DFT results

1. reaction IrO(hfac)* → Ir(hfac)* + O* on Ir(111), hfac: hexafluoroacetylacetonate: r²SCAN+rVV10//rev-vdW-DF2 (remark: the same calculation in rev-vdW-DF2 missed its lab check) activation energy from the adsorbed reactant 1.03 eV
2. solid Zr(C16H34N2O2)(OiPr)2 (C16H34N2O2 has SMILES CN(CCN(C)CC([O-])C(C)(C)C)CC([O-])C(C)(C)C), molecular solid, P-1, 2 f.u. per primitive cell, assumed isostructural with the titanium analogue: rev-vdW-DF2 ρ_calc 1.249 g/cm³
3. Pca2₁ HfO2 with 3.12% Ca on cation sites, compensated by vacancies on 1.56% of O sites, (111) film, 0% biaxial strain, one Hf31CaO63 SQS: DFT (LDA) (remark: not checked against measurements) one third of the trace of the static dielectric tensor at fixed strain 21.0, through-thickness static dielectric constant at fixed strain 21.4, mean high-frequency relative permittivity 5.09, εa at fixed strain (static, long axis) 18.9, clamped static relative permittivity along b 22.8, static dielectric tensor component ε33 at fixed strain, with 3 along the polar axis c 21.4
4. aqueous oxidation of the Ge-Ge bond of GeH2(GeH3)-GeH3 (a cluster model of germanium) by H2O2 with HF, 3 extra explicit H2O, preassociated etchant at 1 mol/L, concerted oxidation: ωB97M-V/SMD//B3LYP-D4 (remark: this method missed its lab check; probably too high, as this functional overestimates saddles with a long O-O bond) electronic energy of the transition state relative to the separated reactants (2 Ge-O bonds form, Ge-Ge breaks, O-O breaks and H transfer) 125.5 kJ/mol
5. zincblende BP [F-43m], La_B, neutral, La relaxed off-center, defect concentration 1 × 10²⁰ cm⁻³: PBEsol (partly with r²SCAN force constants) + T-matrix and Boltzmann transport (remark: the same calculation in r2SCAN missed its lab check; from a small supercell, whose images affect the defect strongly; the force constants are rough) suppression of the phonon thermal conductivity at 300 K 82 %, excess thermal resistivity at 300 K 9.5 m K/kW
6. adsorbate-free α-Al2O3(0001), ordered monolayer of the carboxylic acid C13H26O2 (R-COOH → RCOO* + H*, R = dodecyl, H* on a surface anion), 3.41 × 10¹⁴ molecules/cm², 2 per cell: r²SCAN+rVV10 on rev-vdW-DF2 geometries (remark: not checked against measurements) per-molecule reaction energy ΔEr (from the uncoated surface and gaseous reactant, ΔEr < 0 favorable) -3.31 eV
7. rupture of the silicon–oxygen bond of the low-k organosilicate model compound Si(OSiH3)2(CH3)-OSiH3 by the combined action of H3PO4 and H3O⁺ in an aqueous medium, 3 extra explicit H2O, [preassociated etchant] = 1 M, direct route, no adduct: PBE0-D3(BJ)/SMD//B3LYP-D4 (remark: this method missed its lab check; the change with temperature is unreliable) log₁₀(k_TST/s⁻¹) per bond (80 °C, [preassociated etchant] = 1 M) 0.7, log₁₀(k_TST/s⁻¹) per bond (160 °C, [preassociated etchant] = 1 M) 1.1
8. H2O + Si(SiH3)3(SiH2OH) reaction yielding SiH2(OH)2 + SiH(SiH3)3 in water, in pure water, 1 M undissociated molecules, continuum solvation only: r²SCAN-D4/SMD//B3LYP-D4 (remark: checked against only a few measurements) reaction Gibbs energy ΔrG at 25 °C -97.7 kJ mol⁻¹
9. gaseous Al(EtCp), name: (ethylcyclopentadienyl)aluminium: B2GP-PLYP-D3(BJ)//ωB97X-D3(BJ) (remark: not checked against measurements) vertical IP 7.70 eV, adiabatic IP 7.37 eV
10. GaN, Ni_Ga, using elemental reference phases for the atomic chemical potentials: rev-vdW-DF2 with HSE06 band edges (remark: not checked against measurements) formation energy with the Fermi level at midgap 3.16 eV, favored charge state for the Fermi level at the gap center 0.00 e
11. HfO2:Sr (6.25 cat%) in the monoclinic P21/c phase with compensating V_O on 3.12% of sites, lattice-matched to the polar phase's (001) plane under +2% biaxial strain, own minimum-energy orientation, cation disorder from a single Hf30Sr2O62 SQS: r²SCAN+rVV10 volume/cation 34.99 Å³, σin-plane, mean (+ tensile, − compressive) -0.7 GPa
12. an O vacancy with added N near the interface of amorphous Al2O3 on amorphous SiO2, 1.2 Å into the amorphous Al2O3 from interface 1: DFT-HSE06 (remark: one site in one model; one charge is only metastable; the glass itself may hold the carrier; includes a wider rearrangement of the stack; this method missed its lab check) Fermi level above the amorphous Al2O3 VBM at which charge states +3 and +2 have equal formation energy -0.03 eV
13. amorphous In2O3 with one O atom replaced by N, O position with first-shell In at 2.09, 2.14, 2.17 Å in the undefected host, EF at the CB minimum, (1/2)N2 and (1/2)O2 as energy references: DFT-r2SCAN (remark: a learned potential made the glass; not checked against measurements, and a related check on crystals missed; a single hole may be bound too weakly; one site in one model) E^f (q = 0) 4.36 eV
14. free pair of neutral potassium and barium atoms, lowest electronic state found, unrestricted calculation: scalar-relativistic ωB97M-V (remark: unlike r2SCAN's) net number of unpaired electrons at 0.3 Å 3, net number of unpaired electrons at 1.4 Å 1
15. fluorinated rutile SnO2(110), with 9.3 F per nm², ligand transfer F* + AlCl(CH3)2 → CH3* + AlFCl(CH3), which hands CH3 to a top Sn atom (originally bonded to 5 O and 1 F), 1.29 nm² cell: r²SCAN+rVV10 (remark: not checked against measurements; its electronic state is in doubt; sensitive to the slab's thickness) binding energy of the reactant on the surface before reaction (negative if bound) -1.46 eV
16. hydroxyl-terminated hexagonal La2O3(0001) with a surface OH density of 10.0 nm⁻², reaction O-H* + SiMe3(NMe2) → O-SiMe3* + HNMe2 (first ligand exchange), 1.20 nm² simulation cell: rev-vdW-DF2//r²SCAN+rVV10 (remark: not checked against measurements) pre-reaction adsorption energy, negative when bound -0.68 eV, reaction energy ΔE, separated reactants → separated products -0.99 eV, pre-desorption reaction energy, from separated reactants to adsorbed products -1.61 eV, E_des of the gaseous product 0.62 eV
17. free pair of neutral sulfur and lanthanum atoms, lowest-energy electronic solution found, head-on encounter, energy as ECM: scalar-relativistic LDA (remark: not checked against measurements) minimum approach distance at an energy of 1000 eV 0.579 Å, minimum approach distance at an energy of 3000 eV 0.3938 Å
18. amorphous SiO2 with a surface OH density of 4.1 nm⁻², etch step (*O)3SiCl + HCl(g) + H2O(g) → (*O)2SiCl2 + *OH + H2O(g) (HCl breaking the Si-O back bond, with H2O as the proton's relay), scission of the 1.64 Å bond at the Si with starting bonds Si-O 1.60, 1.62, 1.64 Å and Si-Cl 2.04 Å, in-plane cell area 1.45 nm²: r²SCAN+rVV10 (remark: one patch of a glass that a learned potential made; one site of one small amorphous model; the reference surface relaxed to a lower form; the surface is metastable, as it has a lower form; charges from the smooth valence density) net Bader charge on the Si atom involved in the reaction at the transition state 3.11 e, net Bader charge on the Cl atom involved in the reaction at the transition state -0.72 e
19. amorphous In-Ga-Zn oxide (In:Ga:Zn = 1:3:2), O atom (bonded to 2 Ga and 2 Zn; 2.91 Å from the defect) at an O vacancy (charge 0; the missing O was bonded to 1 Ga and 3 Zn; nearest metals Zn at 1.4 Å, Ga at 1.6 Å, Zn at 2.0 Å, Zn at 2.0 Å and Ga at 3.1 Å): HSE06 on r²SCAN geometries (remark: such values missed their lab check; a learned potential made the glass; the sign means little, as η is near 1) ¹⁷O NMR quadrupolar coupling parameter C_Q 2.65 MHz
20. self-trapped holes (a peroxide at charge +2) in amorphous In-Ga oxide (In:Ga = 2:1), on atoms within a few Å of an O site at the top of the valence band, originally bonded to Ga at 1.88 Å, In at 2.09 Å, In at 2.55 Å, Fermi level at the conduction band minimum, against the perfect film: HISS (remark: a learned potential made the glass; not checked against measurements, and a related check on crystals missed; a single hole may be bound too weakly; one site in one model) E^f (q = +1) 1.95 eV
21. the aqueous cleavage of the Ge-Ge bond of Ge(OH)3-GeH3 (a cluster model of germanium) by F⁻, 3 further explicit waters, etchant at 1 mol/L, associative path: PBE0-D3(BJ)/SMD//B3LYP-D4 (remark: this method missed its lab check) ΔGRC relative to isolated reactants (T = 25 °C) 24.1 kJ mol⁻¹, Gibbs free energy of the first intermediate (adduct) relative to the separated reactants at 25 °C 40.3 kJ mol⁻¹, Gibbs energy change from the separated reactants to transition state 2 (Ge–Ge bond scission) at 25 °C 123.8 kJ mol⁻¹, free energy of intermediate 2, with the bond cleaved and a new group on the centre, relative to the isolated reactants at 25 °C 115.8 kJ mol⁻¹, ΔG(separated reactants → H-transfer TS3) at 25 °C 124.5 kJ mol⁻¹, relative free energy of the product complex (PC) at 25 °C, with the sum of the isolated reactants set to zero 31.7 kJ mol⁻¹
22. hydroxyl-covered anatase TiO2(001) with a terminal OH density of 4.7 × 10¹⁴ cm⁻², F atom (in F5Mo; bonded to Mo, and to Ti of the surface; F-Mo 2.21 Å, F-surface Ti 1.92 Å) of reacted MoF6 (split into F5MoO (with O from the slab, on Ti) and F (on Ti)), surface coverage 0.78 nm⁻²: r²SCAN ΔSCF on r²SCAN+rVV10 geometries (remark: not checked against measurements; the real surface's full reconstruction is left out; other products may be lower) F 1s XPS chemical shift referenced to the F atom bonded to Mo in the free MoF6 molecule -2.35 eV, initial-state term of ΔEB(F 1s) relative to F attached to Mo in MoF6 gas -1.30 eV, F 1s final-state shift (screening part only) vs. Mo-bonded F in MoF6(g) -1.05 eV
23. single interstitial Mo atom in a-Al2O3, +2 charge state, Fermi level at the middle of the gap, averaged over supercells using the most stable site in each: HSE06 on r²SCAN geometries (remark: not checked against measurements; a learned potential made the glass; the glass settled further in some cells) E_sol vs. isolated Mo atom -3.30 eV
24. amorphous gallium zinc oxide with an atomic Ga:Zn ratio of 1:2, O atom (bonded to 2 Ga and 2 Zn; 3.55 Å from the defect) at an O vacancy (charge 0; the missing O was bonded to 1 Ga and 3 Zn; nearest metals Zn at 1.5 Å, Ga at 1.7 Å, Zn at 2.0 Å, Zn at 3.1 Å and Zn at 3.2 Å): DFT-r2SCAN (remark: not checked against measurements; a learned potential made the glass; with the core hole its sign may differ) initial-state ΔBE(O 1s) vs. the O mean in the defect-free film 0.65 eV, ΔEB(O 1s, initial state) with respect to the same site in the defect-free cell 0.00 eV